Computed values

Q: What does MACE-MPA-0 (machine-learned potential) give for Ti4RuCu3 (P4mm, tetragonal)?
A: The polycrystalline shear modulus in the Voigt-Reuss-Hill approximation is 51.11 GPa, the VRH-averaged elastic modulus E is 137.1 GPa, the elastic modulus C11 is 249.6 GPa, the elastic modulus C12 is 65.18 GPa, the elastic modulus C13 is 122.4 GPa and the elastic modulus C33 is 174.9 GPa.

Q: What does DFT (PBEsol) give for Hg3CdSeTe3 (Pmm2, orthorhombic)?
A: The polycrystalline shear modulus in the Voigt-Reuss-Hill approximation is 13.71 GPa, the VRH-averaged elastic modulus E is 37.22 GPa, the isotropic Poisson ratio (VRH) is 0.358, the aggregate compressional wave velocity VP is 2.890 km/s, the transverse acoustic velocity vT in polycrystalline form is 1.360 km/s and the Debye temperature (elastic) is 142.2 K.